First-principles data

a Se vacancy with added F near the interface of amorphous HfO2 on monolayer WSe2, 1.6 Å into the monolayer WSe2 from interface 1
functional: r2SCAN+rVV10
remark: one site in one model; includes a wider rearrangement of the stack; its depth differs with its charge; the same calculation in HSE06 missed its lab check
defect level (-1/-2) above the valence band edge of monolayer WSe₂: 1.07 eV